Within PBEsol, the vacancy-mediated Al self-diffusion jump in orthorhombic NiAl₃ (space group #62) (2.83 Å jump with fractional vector 0, -0.39, 0, from the 8d Al site to an equivalent one) (remark: not checked against measurements) is found to have an energy barrier of 0.85 eV.
The impurity-diffusion jump of one silicon atom into a neighboring niobium vacancy in cubic niobium (space group #229) (2.86 Å jump with fractional vector 0.5, 0.5, 0.5) was studied in r2SCAN (remark: not checked against measurements), where its energy barrier equals 0.85 eV.
Within r2SCAN, the impurity-diffusion jump of one cobalt atom into a neighboring ruthenium vacancy in hexagonal ruthenium (space group #194) (2.64 Å jump with fractional vector 0.33, 0.67, 0.5) (remark: not checked against measurements) is found to have an energy barrier of 1.40 eV.
Within PBEsol, the impurity-diffusion jump of one copper atom into a neighboring tungsten vacancy in cubic tungsten (space group #229) (2.74 Å jump with fractional vector 0.5, 0.5, 0.5) (remark: not checked against measurements) is found to have an energy barrier of 0.49 eV.
Within PBEsol, the impurity-diffusion jump of one antimony atom into a neighboring rhodium vacancy in cubic rhodium (space group #225) (2.69 Å jump with fractional vector 0, 0.5, 0.5) (remark: not checked against measurements) is found to have an energy barrier of 0.87 eV.
The vacancy-mediated Au self-diffusion jump in monoclinic AlAu (space group #11) (2.96 Å jump with fractional vector 0.38, -0.5, 0.04, from the 2e Au site whose nearest neighbor is Al at 2.61 Å to an equivalent one, cell with β = 92°) was studied in RPBE (remark: not checked against measurements), where its energy barrier equals 0.81 eV.
Within RPBE, the impurity-diffusion jump of one zinc atom into a neighboring molybdenum vacancy in cubic molybdenum (space group #229) (2.73 Å jump with fractional vector 0.5, 0.5, 0.5) (remark: not checked against measurements) is found to have an energy barrier of 0.40 eV.
Within r2SCAN, the jump of one solute Fe atom into a neighboring Cu vacancy in Cu (space group Fm-3m) (2.53 Å jump with fractional vector 0, 0.5, 0.5) (remark: not checked against measurements) is found to have an energy barrier of 0.70 eV.